Calculations on Mg3Y3PdCu2 (space group P-62m) with r²SCAN yield a V/N of 21.5 Å3/atom.
Calculations on the V_As⁰ defect (site 4 of 4) in ordered In0.625Ga0.375P0.375As0.625 (space group Pmm2) (32-atom cell, from the pure elements) with GGA-PBEsol (remark: doubtful) yield a formation energy of 2.44 eV.